{"compound": "substitutional Sb on the Ru site in amorphous Ru50Ti50", "system": "averaged over the different sites", "method": "RPBE on r2SCAN geometries", "remark": "not checked against measurements; a learned potential made the glass; some hops end in hardly any well; sites were chosen for an easy hop of the host's atom", "vacancy exchange barrier with a neighboring Ru vacancy [eV]": 0.40}